DFT results

Co10AlB3 [Fm-3m, No. 225] was studied in DFT (r2SCAN), where its surface energy of the lowest termination of the easiest face equals 2.11 J/m² and its work function of the lowest termination of the easiest face equals 4.73 eV.
Within r2SCAN+rVV10, TiSnSb [Fddd] is found to have a surface energy of the lowest termination of the easiest face of 0.99 J/m² and a work function of the lowest termination of the easiest face of 4.41 eV.
Within DFT (r2SCAN), L12 MnPd3 [Pm-3m] is found to have a surface energy of the lowest termination of the easiest face of 1.63 J/m² and a work function of the lowest termination of the easiest face of 4.93 eV.
Within DFT (r2SCAN), Sc2BiTe [Pbcm, No. 57] is found to have a surface energy of the lowest termination of the easiest face of 0.75 J/m² and a work function of the lowest termination of the easiest face of 4.15 eV.
Within DFT (r2SCAN), Y2PtSn [P21/m] is found to have a surface energy of the lowest termination of the easiest face of 0.90 J/m² and a work function of the lowest termination of the easiest face of 3.16 eV.
Within DFT (r2SCAN), LaAl [Cmcm, No. 63] is found to have a surface energy of the lowest termination of the easiest face of 0.86 J/m² and a work function of the lowest termination of the easiest face of 2.89 eV.
Within r2SCAN+rVV10, ZrBi [Cmcm] is found to have a surface energy of the lowest termination of the easiest face of 0.85 J/m² and a work function of the lowest termination of the easiest face of 4.43 eV.
Within DFT (r2SCAN), MoZnAl2 [I4/mmm, No. 139] is found to have a surface energy of the lowest termination of the easiest face of 1.70 J/m².
Sc3Mg3In2 [Pm, No. 6] was studied in DFT (r2SCAN), where its surface energy of the lowest termination of the easiest face equals 0.93 J/m² and its work function of the lowest termination of the easiest face equals 3.82 eV.
Within DFT (r2SCAN), LaSc2O4 [Cmcm, No. 63] is found to have a surface energy of the lowest termination of the easiest face of 0.97 J/m² and a work function of the lowest termination of the easiest face of 2.49 eV.
Within DFT (r2SCAN), Ti3SnC [Pm-3m, No. 221] is found to have a surface energy of the lowest termination of the easiest face of 1.00 J/m² and a work function of the lowest termination of the easiest face of 4.00 eV.
Sc6Sb5Te [C2/m, No. 12] was studied in r2SCAN+rVV10, where its surface energy of the lowest termination of the easiest face equals 0.70 J/m² and its work function of the lowest termination of the easiest face equals 4.00 eV.
Cu3InO6 [Cmmm, No. 65] was studied in DFT (r2SCAN), where its surface energy of the lowest termination of the easiest face equals 0.87 J/m².
FeCoSn4 [I422, No. 97] was studied in DFT (r2SCAN), where its surface energy of the lowest termination of the easiest face equals 0.45 J/m² and its work function of the lowest termination of the easiest face equals 4.34 eV.
Zr3Ni3C [Fd-3m, No. 227] was studied in DFT (r2SCAN), where its surface energy of the lowest termination of the easiest face equals 1.97 J/m² and its work function of the lowest termination of the easiest face equals 3.45 eV.
La12Ni6Al [Im-3, No. 204] was studied in DFT (r2SCAN), where its surface energy of the lowest termination of the easiest face equals 0.70 J/m² and its work function of the lowest termination of the easiest face equals 2.81 eV.
Within r2SCAN+rVV10, Y2FeC2 [C2/m] is found to have a surface energy of the lowest termination of the easiest face of 1.28 J/m² and a work function of the lowest termination of the easiest face of 2.78 eV.
Mn4Al3 [C2/m, No. 12] was studied in DFT (r2SCAN), where its surface energy of the lowest termination of the easiest face equals 1.43 J/m² and its work function of the lowest termination of the easiest face equals 4.16 eV.